First-principles data

ZrCe₃O₈ (C2/m), (100)-plane biaxial strain: +0.75% / PET-OMat-S (machine-learned potential) / strain energy: 0.944 meV/atom / average in-plane stress (tensile positive): 1.561 GPa